DFT results

Co3O8Zn2 [P6_3mc, #186] / r2SCAN / D_calc: 5.70 g/cm^3 / energy above the convex hull of competing phases: 47 meV atom⁻¹ / cohesive energy per atom: 4.36 eV per atom
Co4Fe7Ga [P-1, #2] / r2SCAN / D_calc: 8.27 g/cm^3 / energy above the convex hull of competing phases: 53 meV atom⁻¹ / cohesive energy per atom: 4.67 eV per atom / DOS at EF: 0.42 per eV per atom
Fe4Ni5Zn [Pmmm] / r2SCAN / D_calc: 8.57 g/cm^3 / energy above the convex hull of competing phases: 20 meV atom⁻¹ / cohesive energy per atom: 4.45 eV per atom / DOS at EF: 0.51 per eV per atom
B6Co21Ge2 [Fm-3m, #225] / r2SCAN / bulk modulus B0: 235 GPa
ScB3O6 [C2] / derived from r²SCAN and from diffusion Monte Carlo on cohesion (with LDA's fixed nodes) / DMC atomization energy per unit volume: 0.594 eV/Å³
KSb2Se4 [P-1], (011) surface / r2SCAN / surface energy σ: 0.14 J/m2
Cu2Sn2Sr [I4/mmm, #139] / r2SCAN / ΔEf: -0.35 eV per atom
La2Co2Rh3B4 [Fmmm] / r2SCAN / computed E_gap: 0.00 eV
Sc2Au2Sn [P4/mbm] / r2SCAN / bulk modulus B0: 105 GPa
(12-31) Hf3Se4 surface [P6_3/m, #176] / r2SCAN / surface energy σ: 0.79 J/m2
K2NaAlO3 [Cmme], (201) surface / r2SCAN / surface energy σ: 0.79 J/m2
Co2Ge2La [I4/mmm, #139] / r2SCAN / D_calc: 7.70 g/cm^3 / energy above the convex hull of competing phases: -12 meV atom⁻¹ / cohesive energy per atom: 4.77 eV per atom / DOS at EF: 0.64 per eV per atom